First-principles data

Within HSE06 hybrid DFT, RbNa2As in Pmmn is found to have a calculated electronic band gap of 0.62 eV.
IrBe3 in P63/mmc was studied in r2SCAN meta-GGA, where its volume equals 9.5 A^3/atom.
Fe2P-type Pt2Ge(11-21) in P-62m was studied in BEEF-vdW, on RPBE's structures, where its E_ads(O) from BEEF-vdW equals 1.32 eV, its BEEF-vdW-computed energy of adsorption for OH equals 0.17 eV and its BEEF-vdW adsorption energy of O relative to that of OH equals 1.15 eV.
Ni2ZnGe3 in R3m was studied in r2SCAN meta-GGA, where its elastic shear modulus equals 35 GPa and its Young's modulus (Y) equals 96 GPa.
Within r²SCAN+rVV10, MoGaGe2 in I4/mmm is found to have a bulk modulus K of 127 GPa.
Within r2SCAN meta-GGA, Sn5O6 in Cc is found to have a ΔEf of -1.50 eV atom⁻¹.
CsPt2Zn3 in Cmcm was studied in r2SCAN meta-GGA, where its volume equals 21.6 A^3/atom.
LaRu2Si in Pnma was studied in r²SCAN+rVV10, where its ΔEf equals -0.42 eV atom⁻¹.
Within G₀W₀@r²SCAN, with the vacuum from r²SCAN, GaAl3O6(100) in C2/m is found to have an E_vac − E_VBM (G0W0, lowest-energy surface) of 8.84 eV and an EA (G0W0, most stable surface) of 1.88 eV.
Within DFT (PBEsol), δ′-dititanium nitride in I41/amd is found to have a bulk modulus K of 194 GPa.
Within r2SCAN meta-GGA, Mg5Mo6O15(001) in I-4m2 is found to have a surface energy σ of 1.11 J/m2.
Within r2SCAN meta-GGA, V9N4(10-12) in R-3m is found to have a surface energy σ of 2.84 J/m2.
Within r2SCAN meta-GGA, MnB3 in C2/m is found to have a bulk modulus K of 194 GPa.
The (421) surface of Ti4Re3Pd in P4/mmm was studied in r2SCAN meta-GGA, where its vacuum work function equals 3.95 eV.
LaZn3As3 in C2/m was studied in DFT (PBEsol), where its magnetic moment per atom equals 0.00 μB/atom.
Within r2SCAN meta-GGA, Ba2Zr2Al7Pb(0001) in P-3m1 is found to have a vacuum work function of 2.50 eV.